DFT results

crystal & symmetry & system & method & remark & principal ²⁷Al hyperfine value (smallest in size) [MHz] & principal ²⁷Al hyperfine value (middle in size) [MHz] & principal ²⁷Al hyperfine value (largest in size) [MHz] \\
\hline
α-Al$_2$O$_3$ & - & vacancy–gallium complex (V$_{\mathrm{Al}}$–Ga$_{\mathrm{Al}}$), charge -1, spin 1, about C1 symmetry, nucleus: Al with 6 O at 1.83 to 1.96 Å, 8.25 Å from the atom with the most spin & HSE06 & the isotropic part lacks core polarization & -11.2 & -12.9 & -13.3 \\
wurtzite AlN & P63mc & B on Al's site next to Li on Al's site, charge -1, spin 1/2, about C1 symmetry, nucleus: Al with 4 N at 1.88 to 1.93 Å, 4.31 Å from the atom with the most spin & HSE06 & the isotropic part lacks core polarization & 6.17 & 6.26 & 14.4 \\